DFT results

* YRu3P4 (P2_1/m, no. 11): PET-OMat, harmonic, on a structure that the potential relaxed and DFT didn't minimum optical mode frequency at Γ from a machine-learning force field (MLFF, imaginary modes negative) 24 cm⁻¹, maximum phonon frequency at Γ from a machine-learned interatomic potential (no NAC) 472 cm⁻¹, phonon ω_min over cell-doubling q (ML potential, < 0 if imaginary) 12 cm⁻¹, frequency of the most unstable phonon mode with a machine-learned interatomic potential (negative, or 0 if all modes are stable) 0 cm⁻¹, maximum phonon frequency (machine-learning potential) 472 cm⁻¹, average phonon frequency from a machine-learning interatomic potential 248 cm⁻¹
* ZnSnS (P2_1, no. 4): r²SCAN+rVV10 mass per unit volume 4.83 g/cm³, E_compound − E_competing phases 59 meV atom⁻¹
* ZrFe2Cu (R3m): r2SCAN formation energy per atom -0.04 eV atom⁻¹
* (10-11) YFe3 surface (R-3m, no. 166): r2SCAN E_surf 1.72 J/m^2
* NiSi2S5 (Pnma, no. 62): r²SCAN+rVV10 volume 20.1 Å³ per atom
* (001) Ta2TcO7 surface (I-4m2, no. 119): r2SCAN E_surf 1.10 J/m^2
* AlVO2(BO3) (P-1, no. 2): r²SCAN+U mass per unit volume 4.04 g/cm³, E_compound − E_competing phases 10 meV atom⁻¹
* Bi2SnTe5 (R-3m, no. 166): r²SCAN+rVV10 magnetic moment 0.00 μ_B/atom
* CaTiInSi2 (Cmc2_1, no. 36): r2SCAN formation energy per atom -0.37 eV atom⁻¹
* BeFeCrO4 (Pnma, no. 62): r²SCAN+U calculated bandgap energy 2.13 eV
* YZnGaO4 (C2, no. 5): r2SCAN magnetic moment 0.00 μ_B/atom
* Sb3Te5 (I4/mmm, no. 139): r²SCAN+rVV10 volume 31.2 Å³ per atom
* LaYNiS5 (Cc, no. 9): r²SCAN+rVV10 volume 21.5 Å³ per atom
* BiRuTaO7 (P2_1, no. 4): r²SCAN+rVV10 volume 13.3 Å³ per atom
* VCr2CoAs3 (C2/m): r²SCAN+rVV10 (remark: the magnetic order is undecided) magnetic moment 0.00 μ_B/atom
* Li2Hf4V3N9 (C2/m): r2SCAN volume 10.3 Å³ per atom